First-principles data

IrSn<sub>2</sub> in Fm-3m, zinc at the tin position (ZnSn), on 1 of 16 sublattice sites / r2SCAN / N(E) within ~0.4 eV of E<sub>F</sub>: 0.435 states/eV per atom
N<sub>2</sub>TiW in P3m1, neutral nitrogen monovacancy (VN) (next to 4 W), 32-atom cell, chemical potentials of the pure elements / rev-vdW-DF2 (remark: doubtful: it includes the strain energy of another functional's geometry) / formation energy: 1.69 eV